Simulation summary

Formula, Space group, Case, Theory, Interatomic distance for the most elongated Si–Si neighbor pair under 0% tensile strain [Å], Interatomic distance for the most elongated Si–Si neighbor pair under 1% tensile strain [Å], Interatomic distance for the most elongated Si–Si neighbor pair under 2.5% tensile strain [Å], Interatomic distance for the most elongated Si–Si neighbor pair under 5% tensile strain [Å], Interatomic distance for the most elongated Si–Si neighbor pair under 7.5% tensile strain [Å], Interatomic distance for the most elongated Si–Si neighbor pair under 10% tensile strain [Å]
Si, Fd-3m, "ordered alloy formed by replacing 1 out of every 16 Si atoms with Pb, electrically neutral F-43m cell of Si15Pb, tensile test along [111], fully relaxed apart from the imposed strain", r2SCAN, 2.397, 2.414, 2.442, 2.494, 2.553, 2.621